First-principles data

r2SCAN+rVV10 with HSE06 band edges gives a Cu6Sn5 (110) [C2/c] contact to SiO2 (101) [P4_12_12] (remark: this method failed a lab check: a barrier's change between two metals on one substrate) an electron barrier height of 3.39 eV and a hole barrier height of 4.16 eV.

r2SCAN+rVV10 gives Co (0001) deposited on diamond-structured C (110) an equilibrium interface separation d_eq of 1.83 angstrom.

r2SCAN+rVV10 predicts that the Ba2OTe (001) [P4/nmm]/Cu2ZnSiTe4 (110) [I-42m] interface has an interfacial work of separation of 0.49 J m-2, a minimum distance across the interface d_min of 2.54 angstrom and an interface dipole Δ of -1.37 eV.

r2SCAN with hybrid band edges predicts that amorphous Al0.5Si0.5O0.7N0.7 on GaN (remark: a learned potential made the glass) has a hole injection barrier of 0.076 eV.

r2SCAN+rVV10 gives the HfO2 (010) [Pbca]/PrN (100) [Fm-3m] interface an interfacial work of separation of 1.92 J m-2, a minimum distance across the interface d_min of 2.17 angstrom and an interface dipole Δ of 3.02 eV.

r2SCAN+rVV10 predicts that F-43m GaAs(110) on P63/mmc WS2(0001) has an interfacial work of separation of 0.25 J m-2, a minimum distance across the interface d_min of 3.38 angstrom and an interface dipole Δ of -0.05 eV.

DFT-r2SCAN gives a Ni3Au/SiO2 stack (remark: a learned potential made the glass) a metal gate effective work function of 4.527 eV, a Φ_m of the separated electrode of 4.777 eV and an unrelaxed W_sep of 0.309 J m-2.

DFT-r2SCAN predicts that Lu0.6La0.4O1.5 on 4H-SiC (remark: a learned potential made the glass) has a density of the dielectric of 7.751 g/cm^3 and an insulator's high-frequency relative permittivity ε_∞ of 3.856.

r2SCAN+rVV10 predicts that Fm-3m ScSe(100) on P4/mmm FePt(001) has an interfacial work of separation of 2.77 J m-2, a minimum distance across the interface d_min of 2.78 angstrom and a Φ(ScSe) − Φ(FePt) of -2.14 eV.

DFT-r2SCAN gives an Yb3Ge5/c-BN (001) stack an interface energy of 3.99 J m-2.

a dielectric-dependent hybrid + spin-orbit coupling predicts that the junction between La0.5Y0.5Ga0.5In0.5O3 and YScO3, (001) orientation, at the in-plane lattice constant of YScO3 has a VBO (La0.5Y0.5Ga0.5In0.5O3 − YScO3) of -0.007 eV, a theoretical bandgap of La0.5Y0.5Ga0.5In0.5O3 of 5.411 eV and a theoretical bandgap of YScO3 of 6.718 eV.

r2SCAN with HSE06 band edges gives TiGa3 on CdS(0001) (remark: this method failed its lab check) an electron barrier height of -0.07 eV and a hole barrier height of 2.23 eV.

DFT-r2SCAN predicts that a PdBi2/4H-SiC (000-1) stack has an interface energy of 1.06 J m-2.

r2SCAN+rVV10 with HSE06 band edges gives the Sr2Ta2O7 (010) [Cmcm]/BaMg2Sb2 (0001) [P-3m1] heterojunction a VBO (Sr2Ta2O7 − BaMg2Sb2) of -4.37 eV and a CBO (Sr2Ta2O7 − BaMg2Sb2) of -1.17 eV.

r2SCAN+rVV10 with HSE06 band edges predicts that the MoTe2 (0001) [P6_3/mmc]/InP (100) [F-43m] heterojunction has a VBO (MoTe2 − InP) of -0.25 eV and a CBO (MoTe2 − InP) of -0.42 eV.

r2SCAN+rVV10 predicts that the YNi2 (111) [Fd-3m]/AgCoO2 (0001) [P6_3/mmc] interface has a minimum distance across the interface d_min of 2.21 angstrom and an interface dipole Δ of -0.42 eV.

HSE06 + spin-orbit coupling predicts that the junction between GaAsSb (Sb fraction 0.5) and GaAsSb (Sb fraction 0.8125), (001) orientation, at the in-plane lattice constant of InP has a CBO (GaAs0.1875Sb0.8125 − GaAs0.5Sb0.5) of 0.190 eV, a VBO (GaAs0.5Sb0.5 − GaAs0.1875Sb0.8125) of -0.301 eV, a theoretical bandgap of GaAs0.5Sb0.5 of 0.741 eV and a theoretical bandgap of GaAs0.1875Sb0.8125 of 0.630 eV.

a dielectric-dependent hybrid + spin-orbit coupling gives the junction between KNbO3 and PbSnO3, (001) orientation, at the in-plane lattice constant of KTaO3 (remark: this method failed a lab check: barrier for electrons) a CBO (PbSnO3 − KNbO3) of 0.692 eV.

r2SCAN+rVV10 with HSE06 band edges gives Cr (110) deposited on YVO4 (100) an electron barrier height of 0.44 eV.

r2SCAN+rVV10 predicts that a MoSi2N4/PtSe2 heterobilayer has an areal binding energy of 16.68 meV/Å², an interface spacing of 3.438 angstrom and an interface dipole Δ of -0.154 eV.

r2SCAN+rVV10 with HSE06 band edges gives Pd (001) deposited on NaCl (110) an electron barrier height of 2.86 eV.

r2SCAN+rVV10 gives the BaTiO3 (100) [Amm2]/LiOH (001) [P4/nmm] interface a minimum distance across the interface d_min of 1.71 angstrom.

r2SCAN+rVV10 with HSE06 band edges predicts that a FeNi3 (100) [Pm-3m] contact to BaTe (100) [Fm-3m] (remark: this method failed a lab check: a barrier's change between two metals on one substrate) has an electron barrier height of 0.10 eV and a hole barrier height of 1.95 eV.

a dielectric-dependent hybrid + spin-orbit coupling gives the junction between AgTaO3 and Ba0.5Sr0.5Sn0.75Ge0.25O3, (001) orientation, at the in-plane lattice constant of PrScO3 (remark: this method failed a lab check: barrier for electrons) a CBO (Ba0.5Sr0.5Sn0.75Ge0.25O3 − AgTaO3) of -0.796 eV.